| formula | symmetry | case | method | remark | result | lab value |
|---|---|---|---|---|---|---|
| orthorhombic NpAl₄ | No. 74 | In on the Al site (InAl) (11-fold site), 6.25% In | PBEsol+SOC | not the ground state | density of states within about 0.4 eV of the Fermi level 1.260 states/eV per atom; net spin moment of the cell 14.15 μB; largest spin moment on one atom 3.200 μB; largest orbital moment on one atom, in size 3.116 μB | - |
| monoclinic YLu₃As₂SbBi | No. 6 | - | DFT-r2SCAN | - | density of states within about 0.4 eV of the Fermi level 0.136 states/eV per atom; energy of mixing from Lu4As2SbBi and Y4As2SbBi in the P2/m structure 1.450 meV/atom | - |
| orthorhombic CoPd | No. 51 | - | r2SCAN-L | - | density of states within about 0.4 eV of the Fermi level 1.040 states/eV per atom; spin polarisation near the Fermi level -75.11 %; largest spin moment on one atom 1.981 μB | CoPd (phase not stated): ordered moment 2 μB (for Co, neutron diffraction) |
| cubic Zr₈Zn₇Cu | No. 227 | far pair | DFT-HSE06 | - | density of states within about 0.4 eV of the Fermi level 0.460 states/eV per atom | - |
| Zr6Ru5Pd | C2/m | Nb substituting for Zr (14-fold site), 1 in 12 | DFT-HSE06 | - | density of states within about 0.4 eV of the Fermi level 0.385 states/eV per atom | - |
| tetragonal Zr₄WZn₃ | No. 123 | Ni on the Zn site (NiZn) (next to 1 W, 5 Zn and 8 Zr), 1 in 12 | optPBE-vdW | - | density of states within about 0.4 eV of the Fermi level 0.779 states/eV per atom | - |
| orthorhombic Sr₂Pd₄InAs₃ | No. 21 | - | MVS | - | density of states within about 0.4 eV of the Fermi level 0.518 states/eV per atom | - |
| tetragonal Ti₃Pd₅ | No. 123 | Re on the Ti site (ReTi) (next to 9 Pd and 5 Ti), 1 in 12 | SOGGA11 | - | density of states within about 0.4 eV of the Fermi level 0.796 states/eV per atom; spin polarisation near the Fermi level 0.07 %; net spin moment of the cell 0.589 μB; largest spin moment on one atom 0.291 μB | - |
| hexagonal HgP₂ | No. 194 | - | DFT-PBEsol | - | density of states within about 0.4 eV of the Fermi level 0.091 states/eV per atom | - |
| La2Rh2In | P4/mbm | - | rev-vdW-DF2 | - | density of states within about 0.4 eV of the Fermi level 0.655 states/eV per atom | - |
| cubic AgCuAl₆ | No. 225 | Pt on the Cu site (PtCu), 1 in 4 | DFT-PBEsol | doubtful | density of states within about 0.4 eV of the Fermi level 0.379 states/eV per atom | - |
| monoclinic Ca₃Mg₇Zn₄ | No. 12 | - | DFT-r2SCAN | - | density of states within about 0.4 eV of the Fermi level 0.518 states/eV per atom | - |